Simulation summary

Q: What does PBEsol give for the neutral Ta vacancy (V(Ta)) in NiPTa (space group Pnma, no. 62) (supercell of 24 atoms)?
A: The DOS within ~0.4 eV of EF is 0.487 states/eV per atom.